Calculated properties

When ErThAu2 (space group Pmma) (superlattice with 1/1 periodicity) is calculated with DFT (PBEsol), the mean Er–neighbor distance (7 nearest neighbors) is 3.055 Å.